First-principles data

With r²SCAN+D3(BJ), we obtain for Sb2SnTe4Se [P1] a theoretical band gap of 0.69 eV.

With PET-OMAD-S (machine-learned potential), we obtain for a Sc4HfCu5(101) slab [P4/mmm] (9.4 Å film) a surface energy σ of 1.74 J m-2.